(111)-oriented CoSi2 with a bare surface ending in the atomic planes Si, Co, Si, adsorbed atomic Cl, at a coverage of 0.91/nm²; r2SCAN on r2SCAN+rVV10 geometries; work function Φ of the adsorbate/substrate system: 5.19 eV
clean RuAl(110) surface, intact adsorbed AlMeCl2, at a coverage of 1.00/nm²; r2SCAN on r2SCAN+rVV10 geometries (remark: at best metastable, as a reacted form is lower); work function Φ of the adsorbate/substrate system: 4.91 eV
bare (111)-oriented rhodium surface, reacted RuO4 (split into O3Ru (on Rh) and O (on Rh)), at a coverage of 1.01/nm²; r2SCAN on r2SCAN+rVV10 geometries (remark: other products may be lower); work function Φ of the adsorbate/substrate system: 5.70 eV
bare (110)-oriented molybdenum surface, reacted TiCl4 (split into Cl2Ti (on Mo) and 2 × Cl (on Mo)), at a coverage of 0.89/nm²; r2SCAN on r2SCAN+rVV10 geometries (remark: other products may be lower); work function Φ of the adsorbate/substrate system: 4.31 eV
(2×2)-O_fcc/Ir(111) at θ_O = 0.25, intact adsorbed iPrOH, at a coverage of 0.98/nm²; r2SCAN on r2SCAN+rVV10 geometries; work function Φ of the adsorbate/substrate system: 4.65 eV
bare W(110), reacted W(CO)6 (split into C5O5W (on W) and CO (on W)), coverage 0.88 per nm²; r2SCAN on r2SCAN+rVV10 geometries (remark: other products may be lower); work function Φ of the adsorbate/substrate system: 5.15 eV
bare (0001)-oriented cobalt surface, reacted MeSO3H (split into CH3O2S (on Co) and OH (on Co)), at a coverage of 1.19/nm²; r2SCAN on r2SCAN+rVV10 geometries (remark: other products may be lower); work function Φ of the adsorbate/substrate system: 4.02 eV
bare (0001)-oriented ruthenium surface, reacted SiMeCl3 (split into CH3Cl2Si (on Ru) and Cl (on Ru)), at a coverage of 0.99/nm²; r2SCAN on r2SCAN+rVV10 geometries (remark: other products may be lower); work function Φ of the adsorbate/substrate system: 4.53 eV
clean TiN(100) surface, intact adsorbed pyridine, at a coverage of 0.86/nm²; r2SCAN on r2SCAN+rVV10 geometries; work function Φ of the adsorbate/substrate system: 3.19 eV
bare (111)-oriented copper surface, intact adsorbed TiBr4, at a coverage of 1.14/nm²; r2SCAN on r2SCAN+rVV10 geometries; work function Φ of the adsorbate/substrate system: 4.77 eV
bare Pnma-NiSi(010) (shortest cell edge along b), reacted ZnMe2 (split into CH3Zn (on Ni and Si) and CH3 (on Si)), at a coverage of 0.89/nm²; r2SCAN on r2SCAN+rVV10 geometries (remark: the thin slab distorts; the surface is metastable, as it has a lower form; other products may be lower); work function Φ of the adsorbate/substrate system: 4.49 eV
distorted cubic TaN(100) without adsorbates, intact adsorbed SiH4, at a coverage of 0.65/nm²; r2SCAN on r2SCAN+rVV10 geometries (remark: the thin slab distorts; the surface is metastable, as it has a lower form; at best metastable, as a reacted form is lower); work function Φ of the adsorbate/substrate system: 3.33 eV
clean NiAl(110) surface, intact adsorbed AsH3, at a coverage of 1.08/nm²; r2SCAN on r2SCAN+rVV10 geometries (remark: at best metastable, as a reacted form is lower); work function Φ of the adsorbate/substrate system: 4.15 eV
bare C54-TiSi2(001), adsorbed atomic N, coverage 0.64 per nm²; r2SCAN on r2SCAN+rVV10 geometries (remark: the thin slab distorts; the surface is metastable, as it has a lower form); work function Φ of the adsorbate/substrate system: 3.84 eV